Calculated properties

CH₂CCHC(CH₂)O* on Si-terminated PtSi(011) (setting with b < a < c)
functional: optB88-vdW//rev-vdW-DF2
remark: the same calculation in rev-vdW-DF2 missed its lab check
formation energy referenced to gas-phase CH₄, H₂O and H₂: 4.46 eV

gaseous MoCpMe2, name: (cyclopentadienyl)dimethylmolybdenum
functional: B2GP-PLYP-D3(BJ)//ωB97X-D3(BJ)
remark: a ground state's spin is unsure
E_elec(S = 1/2) − E_elec(S = 3/2): 0.16 eV

amorphous InGaZnO4 (cooled at 3 K/ps), In atom (bonded to 6 O; 3.61 Å from the defect) at an O vacancy (charge +2; the missing O was bonded to 2 Ga and 2 Zn; nearest metals Ga at 2.1 Å, Zn at 2.2 Å, Zn at 2.3 Å, Ga at 2.3 Å and In at 3.4 Å)
functional: LAK on r2SCAN geometries
remark: such values missed their lab check, which had only other elements; a learned potential made the glass; the sign means little, as η is near 1
nuclear quadrupole interaction constant C_Q(¹¹⁵In): 215 MHz

electron attachment to an isolated Mo(OH)₂ molecule with dissociation into neutral Mo(OH) and the OH⁻ anion
functional: CCSD(T)//ωB97X-D3(BJ)
remark: not checked against measurements
minimum energy thermochemically required for the reaction at 0 K: 2.55 eV

the reaction Ir(C2H4)2(acac)* → Ir(CH3C(O)CC(CH3)O)(C2H4)2* + H* on Ir(111), acac: acetylacetonate
functional: harmonic transition-state theory on optB88-vdW//rev-vdW-DF2
remark: the same calculation in rev-vdW-DF2 missed its lab check on barriers; it probably has a faster way to split
log10 k_f(200 °C) in s⁻¹: 7.6
log10 k_f(300 °C) in s⁻¹: 8.8
log10 k_f(400 °C) in s⁻¹: 9.6
log10 k_b (s⁻¹ per site, unit coverages) at 300 °C: 4.1
base-10 logarithm of the reactive sticking coefficient at 300 °C: 0.0

reaction Sc(MeCp)* → Sc* + (MeCp)* on Al/Sc-terminated Al3Sc(111)
functional: harmonic transition-state theory on rev-vdW-DF2
remark: this method missed its lab check on barriers; a much lower path may exist; DFT didn't follow the whole path
log10 k_f(200 °C) in s⁻¹: -8.7
log10 k_f(300 °C) in s⁻¹: -5.0
log10 k_f(400 °C) in s⁻¹: -2.3
log10 k_b (s⁻¹ per site, unit coverages) at 300 °C: 6.6

(101) surface of α-cristobalite SiO₂ with 4.9 Q³ silanols/nm², band of the bend of OH bonded to Si (the 3rd highest in wavenumber of 3 such; 3 modes per cell) at the reacting site before the step Hf-O-H* + ZrCl4 → Hf-O-ZrCl3* + HCl (earlier: HfCl4 binds at O-H and loses Cl as HCl, then H2O replaces the grafted group's Cl with OH, releasing HCl (three times)), cell area 1.6 nm²
functional: r2SCAN+rVV10
remark: such values missed their lab check in r2SCAN+rVV10; less sure, as it couples to atoms that were held
minimum harmonic wavenumber among the band's modes: 880 cm⁻¹
highest harmonic frequency in the band: 903 cm⁻¹
band position in the harmonic approximation with the electric vector perpendicular to the surface: 898 cm⁻¹
harmonic wavenumber ν̃ probed by an in-plane electric field: 892 cm⁻¹

clean (110) face of InP, reaction Zn(CH3)2(g) → ZnCH3* + CH3* (dissociative adsorption; ZnCH3 goes to the P atom and CH3 to the In atom) at two top atoms that surface each other across a trough (bare In and bare P), 1.47 nm² surface cell
functional: RPBE//r2SCAN+rVV10
remark: r2SCAN+rVV10 missed its lab check on barriers
barrier height referenced to the adsorbed state: -0.16 eV
ΔE_TS with reactants at infinite separation as reference: 0.15 eV
ΔE‡_rev: 0.19 eV
overall barrier height, largest energy difference between any state and a later, higher one: 0.31 eV